First-principles data

CrVCN (space group Cm) | GGA-PBE (remark: not the ground state) | magnetic moment: 0.00 μB per atom
ordered Ga0.5Al0.5Sb (space group #115) | GGA-PBE | polycrystalline shear modulus in the Voigt-Reuss-Hill approximation: 29.52 GPa | aggregate Young's modulus Y (VRH): 73.12 GPa | c11: 90.70 GPa | c12: 16.61 GPa | c13: 32.61 GPa
ruthenium arsenide RuAs4 (space group #14) | r²SCAN | density ρ: 7.051 g/cm3 | mean nearest-neighbour distance: 2.425 Å | cell parameter a: 5.050 Å | unit-cell edge length b: 5.047 Å | c: 7.514 Å | conventional-cell β: 99.77 degrees
TaMoS2Te2 (space group #156) | rev-vdW-DF2 | mean atomic volume: 22.1 Å^3/atom
manganese iron phosphide MnFeP2 (space group #31) | PET-OMat-S (machine-learned potential) | bulk modulus B: 179 GPa
ordered AlAs0.5Sb0.5 (space group #156), +2% strain along [1-100], no Poisson relaxation | DFT-LDA | frequency of the lowest Γ-point optical mode (negative values denote imaginary frequencies): 40.88 1/cm
lutetium iron chromium oxide LuFeCrO4 (space group #160) | CHGNet 0.3.0 (machine-learned potential) | frequency of the lowest Γ-point optical mode (negative values denote imaginary frequencies): 63.17 1/cm
ScBN2 (space group P4/mmm) | PET-OMAD-S (machine-learned potential) | c44: 147.8 GPa
niobium carbide NbC (space group #186) | r²SCAN | density of states within about 0.4 eV of the Fermi energy: 0.476 states/eV per atom
YAg intermetallic (space group #63), fixed CaAg cell | TPSS | theoretical electronic band gap: 0.00 eV; vs lab value: unstrained YAg (B2 (CsCl type), Pm-3m): band gap 0 eV (a metal, no gap)
cobalt lead carbide Co3PbC (space group #221) | r²SCAN (remark: doubtful) | polycrystalline longitudinal sound velocity: 5.007 km s⁻¹ | aggregate shear-wave velocity V_S: 2.670 km s⁻¹ | Debye temperature derived from elastic moduli: 390.2 K
Sn2S3Se, sheet, +1.5% uniaxial strain along a shortest lattice vector | GGA-PBEsol | electron affinity: 5.33 eV